Calculated properties

In₃Al₃P₃SbAs₂ [Pm, no. 6] by DFT (LDA) (remark: doubtful: it includes the strain energy of another functional's geometry) => mixing energy relative to InAlPAs and InAlPSb in the Pmm2 structure 6.083 meV atom⁻¹
In₃Al₃P₃Sb₂As [Pmm2, no. 25] by PBE+D3(BJ) (remark: doubtful: it includes the strain energy of another functional's geometry) => mixing energy relative to InAlPAs and InAlPSb in the Pmm2 structure 11.40 meV atom⁻¹